compound, space group, case, functional, remark, result
ordered Zr₀.₂₅Ti₀.₇₅PtSi, #6, "vanadium atom occupying a Ti lattice site (site 1 of 3), site fraction 1/6", DFT-r2SCAN, -, density of states within about 0.4 eV of the Fermi level 0.389 states/eV per atom; spin polarisation near the Fermi level 8.28 %; net spin moment of the cell 0.917 μB; largest spin moment on one atom 1.711 μB
Al2 Mn1 Pd1 Pt2 Ti2, #115, "neutral Al-on-Ti antisite (AlTi), 32-atom supercell, elemental reference states", BEEF-vdW, doubtful: it includes the strain energy of another functional's geometry, formation energy 0.06 eV